{"formula": "calcium manganite", "sg": "P6₃22", "xc": "r²SCAN+U", "magnetization M [μ_B/atom]": 0.00}
{"formula": "Bi2Cu9Ti12O36", "sg": "P-3", "xc": "r²SCAN+U", "magnetization M [μ_B/atom]": 0.00}